[DFT-PBEsol] Cd1 N4 Zr3 (I4/mmm): average DOS within approximately ±0.2 eV of the Fermi level = 0.259 states/eV per atom, shear modulus (VRH average) = 138.0 GPa, VRH Young's modulus = 346.7 GPa, elastic modulus C11 = 474.9 GPa, elastic modulus C12 = 137.5 GPa, elastic modulus C13 = 121.6 GPa
[DFT-PBEsol] B3 N2 P1 (I-4m2), +0.75% biaxial strain in the (110) plane: strain energy = 1.622 meV/atom, mean biaxial stress (tension positive) = 4.638 GPa
[LDA+SOC] Ge5 Se5 Sn1 Te1 (P3m1), at 1.5 GPa (remark: doubtful: the gap is so narrow that the bands may be crossed or inverted): theoretical minimum direct energy gap = 0.089 eV
[AM05+SOC] Al1 Ga1 Hf2 (Fm-3m): average DOS within approximately ±0.2 eV of the Fermi level = 1.102 states/eV per atom
[PET-OMAD-S (machine-learned potential)] ZrTa (P4/nmm): E_f = 0.06 eV per atom
[HSE12s] Sc1 Ti1 W4 (F-43m): theoretical electronic band gap = 0.00 eV
[hybrid DFT (HSE06)] half-Heusler ZrRhSb: theoretical electronic band gap = 1.56 eV
[DFT-PBEsol] Au1 Hg4 Zr1 (P6/mmm): average DOS within approximately ±0.2 eV of the Fermi level = 0.478 states/eV per atom, elastic modulus C11 = 155.9 GPa, elastic modulus C12 = 115.1 GPa, elastic modulus C13 = 61.66 GPa, elastic modulus C33 = 163.4 GPa, elastic modulus C44 = -5.67 GPa
[GW (G0W0@PBEsol)] Ta3 Tl1 (P4/mmm): theoretical electronic band gap = 0.00 eV
[DFT (r2SCAN)] N1 Nb1 O1 (C2/m): crystallographic density Dx = 5.030 g/cc, mean nearest-neighbour distance = 1.925 Å, unit-cell parameter a = 13.06 Å, unit-cell parameter b = 3.851 Å, cell length c = 6.778 Å, β (conventional cell) = 107.8 °
[DFT (r2SCAN)] C1 Nb1 Sn1 Ti1 (P6_3mc), on the lattice of TiNbGaC: electrical resistivity at 300 K = 17.1 μΩ cm
[DFT-PBEsol] Ag2 In2 S3 Se3 Zn2 (P1) (remark: doubtful: it relaxed to a cell whose proportions differ from the given one's by over 8%): shear modulus (VRH average) = 19.35 GPa, VRH Young's modulus = 52.51 GPa, highest Γ-point phonon frequency of the simulation cell = 330.6 1/cm, energy of mixing ΔE_mix (reference states: AgZnInS3 and AgZnInSe3, both in space group Cm) = 3.734 meV/atom, Poisson's ratio (Hill) = 0.357, longitudinal wave velocity of the polycrystalline aggregate = 4.053 km s⁻¹
[DFT-PBEsol] CoIn4 (I4/mmm): E_f = 0.07 eV per atom
[hybrid DFT (HSE06)] Cd1 Hg3 Se2 Te2 (R3m): mean atomic volume = 32.3 Å3/atom
[BEEF-vdW] Nb2 Rh1 (I4/mcm): average DOS within approximately ±0.2 eV of the Fermi level = 0.866 states/eV per atom
[HSE12] As1 Bi3 Ga3 In1 (R3m): mean atomic volume = 30.9 Å3/atom
[r²SCAN+rVV10+SOC] InAl4Sb5 (Cm), on the lattice of GaAl4Sb5: theoretical minimum direct energy gap = 1.516 eV
[DFT (r2SCAN)] Co4 Cu1 Ni1 (F-43m), on the lattice of TiNiCo4: mean nearest-neighbour distance = 2.451 Å, average of the 16 shortest interatomic distances from the Cu site = 2.752 Å
[DFT (r2SCAN)] Cd1 Pb2 Se2 Te1 (P3m1) (remark: without LO-TO splitting): highest Γ-point phonon frequency = 148 1/cm
[r²SCAN+SOC] Al2 Rh1 Ru2 Ti1 (Cmmm), -1.2% uniaxial strain along [010]: mean atomic volume = 13.6 Å3/atom
[HSE12] CaPd7 (Fm-3m): frequency of the lowest Γ-point optical mode (negative values denote imaginary frequencies) = 97.27 1/cm
[DFT-PBEsol] Br3 Cl3 Ge1 Rb1 Sc1 (P1): frequency of the lowest Γ-point optical mode (negative values denote imaginary frequencies) = 24.03 1/cm, direction-averaged optical dielectric constant = 3.549, n∞ (orientational average) = 1.884
[DFT-PBEsol] Al1 As1 P1 Y1 (Cc) (remark: without LO-TO splitting): highest Γ-point phonon frequency = 402 1/cm
[HSE06+D3] I6 Li2 Te1 (R-3): frequency of the lowest Γ-point optical mode (negative values denote imaginary frequencies) = 47.08 1/cm